When InGa5P2As4 (P3m1) is calculated with PBEsol, the mean atomic volume is 23 Å³ per atom.

We ran HSE06+D3(BJ) on C12H12F4CuN2 (No. 2) and found that its magnetization M is 0.0 Bohr magnetons per atom.

When Ti2V6C4AsP3 (No. 8) is calculated with HSE06 (remark: doubtful: it includes the strain energy of another functional's geometry), the enthalpy of formation is -0.9 eV per atom.

When NbRe2S4Se2 (P3m1) is calculated with rev-vdW-DF2, the mean atomic volume is 20 Å³ per atom.